{"compound": "β-Si3N4", "space_group": "P63/m", "system": "Hf on Si's site next to Si on N's site, charge 0, spin 1/2, on the N site with 3 Si at a mean 1.74 Å, about C1 symmetry, nucleus: Si with 4 N at 1.71 to 1.73 Å, 5.14 Å from the atom with the most spin", "method": "HSE06", "remark": "the isotropic part lacks core polarization", "²⁹Si HFC Axx (principal value of smallest magnitude) [MHz]": -9.95, "intermediate-magnitude principal value of the ²⁹Si hyperfine tensor [MHz]": -10.1, "largest-magnitude principal component of A(²⁹Si) [MHz]": -12.6}